Computed values

When H3O7UV (No. 14) is calculated with r2SCAN+rVV10, the electron mass (along b) is 3.1 m_e and the electron mass (along c) is 4.8 m_e. When TlPuF4 (P4/mmm) is calculated with DFT-r2SCAN, the electron mass (in the ab plane) is 11 m_e. We ran DFT-r2SCAN on BiGaHfO5 (No. 15) and found that its electron mass (at 4° from [101]) is 0.57 m_e, its electron mass (along [10−1]) is 1.9 m_e and its electron mass (along b) is 2.0 m_e. We ran DFT-r2SCAN on AlCaO6ScSi (No. 5) and found that its electron mass (along c) is 2.9 m_e, its electron mass (normal to the bc plane) is 6.9 m_e and its electron mass (along b) is 7.7 m_e. When Ag2CsPS4 (No. 23) is calculated with r2SCAN+rVV10, the electron mass (along a) is 0.38 m_e, the electron mass (along b) is 0.42 m_e and the electron mass (along c) is 0.49 m_e. When Cr2O8TcU (No. 65) is calculated with r2SCAN+U, the electron mass (along c) is 2.4 m_e and the electron mass (along a) is 7.3 m_e. When ordered GaSb0.5P0.5 (No. 115) is calculated with r2SCAN+rVV10, the electron mass (in the ab plane) is 0.11 m_e and the electron mass (along c) is 0.13 m_e. When BiTiAsO5 (P-1) is calculated with r2SCAN+rVV10, the electron mass (at 19° from [101]) is 0.91 m_e, the electron mass (at 6° from [10−1]) is 2.1 m_e and the electron mass (at 5° from the normal to the ac plane) is 2.5 m_e. We ran r2SCAN+rVV10 on Br2ClSrTl (No. 63) and found that its electron mass (along a) is 0.45 m_e, its electron mass (along c) is 0.61 m_e and its electron mass (along b) is 0.78 m_e. We ran DFT-r2SCAN on Rb3Na(CO3)2 (P-3m1) and found that its electron mass (in the ab plane) is 0.67 m_e and its electron mass (along c) is 0.46 m_e. We ran DFT-r2SCAN on BrCl2Li6N (No. 12) and found that its electron mass (at 12° from the normal to the bc plane) is 0.40 m_e, its electron mass (along b) is 0.45 m_e and its electron mass (at 12° from c) is 0.50 m_e. When FeSb2Se4 (C2/m) is calculated with r2SCAN+rVV10, the electron mass (along b) is 1.2 m_e, the electron mass (at 8° from a) is 1.8 m_e and the electron mass (at 8° from the normal to the ab plane) is 2.9 m_e. When ordered Cs0.5K0.5FeI4 (No. 12) is calculated with r2SCAN+U+rVV10, the electron mass (along b) is 1.4 m_e, the electron mass (at 14° from a) is 15 m_e and the electron mass (at 14° from the normal to the ab plane) is 46 m_e. We ran r2SCAN+U on CsCrTiF6 (C2) and found that its electron mass (at 4° from the normal to the bc plane) is 3.9 m_e and its electron mass (at 4° from c) is 50 m_e. When Br6Na2Nb (No. 148) is calculated with r2SCAN+rVV10, the electron mass (in the ab plane) is 3.4 m_e and the electron mass (along c) is 2.4 m_e. When K4Mn3F12 (I41/amd) is calculated with r2SCAN+U, the electron mass (in the ab plane) is 15 m_e and the electron mass (along c) is 9.1 m_e. When BiCsHIn (No. 156) is calculated with r2SCAN+rVV10, the electron mass (in the ab plane) is 0.031 m_e and the electron mass (along c) is 0.61 m_e. When AgCuF5 (No. 2) is calculated with DFT-r2SCAN, the electron mass (at 10° from a) is 1.3 m_e, the electron mass (at 22° from [110]) is 4.3 m_e and the electron mass (at 15° from the normal to the ab plane) is 6.1 m_e. When KRbSSe2V (No. 12) is calculated with r2SCAN+rVV10, the electron mass (at 15° from [101]) is 1.3 m_e, the electron mass (at 7° from [10−1]) is 3.0 m_e and the electron mass (along b) is 4.8 m_e. We ran r2SCAN+rVV10 on C14H22Cd2N6O12 (No. 2) and found that its electron mass (at 6° from b) is 13 m_e and its electron mass (at 5° from the normal to the bc plane) is 47 m_e. We ran DFT-r2SCAN on BiGa2OF7 (Imm2) and found that its electron mass (along c) is 0.84 m_e, its electron mass (along b) is 0.90 m_e and its electron mass (along a) is 1.1 m_e. We ran r2SCAN+rVV10 on Cl4K3Tl (No. 139) and found that its electron mass (in the ab plane) is 0.45 m_e and its electron mass (along c) is 3.0 m_e. We ran r2SCAN+rVV10 on C7H9Cl4Hg2NO (No. 2) and found that its electron mass (at 8° from a) is 0.82 m_e, its electron mass (at 11° from c) is 1.1 m_e and its electron mass (at 11° from the normal to the ac plane) is 3.3 m_e. We ran DFT-r2SCAN on Ca2O5RhSr (No. 71) and found that its electron mass (along a) is 0.97 m_e and its electron mass (along b) is 46 m_e.